| formula | symmetry | case | method | density of states N(E) averaged over approximately E_F ± 0.2 eV [states/eV per atom] |
|---|---|---|---|---|
| Rh3In4 | R-3m | (10-11) surface, 11.5 Å film | optB88-vdW | 0.634 |
| Hf4TiC5 | - | (100) film, about 7 Å thick ({310} on the underlying cubic axes), with B for the outermost C | PBEsol | 0.243 |